DFT results

The band of the bend of NH bonded to two Si (mixed with the antisymmetric Si-N stretch of NH bonded to two Si; the lower in wavenumber of 2 such; one mode per cell) at the reacting site after the step Ru(chd)(CO)3 → Ru(chd)(CO)2* + CO (chd = 1,3-cyclohexadiene) on β-Si3N4(0001) with 6.0 NH2 and 6.0 NH per nm² (1.5 nm² cell) was studied in rev-vdW-DF2 (remark: not checked against measurements; the product may have lower forms), where its integrated IR absorption intensity per cell, polarised along the surface normal equals 11 km/mol.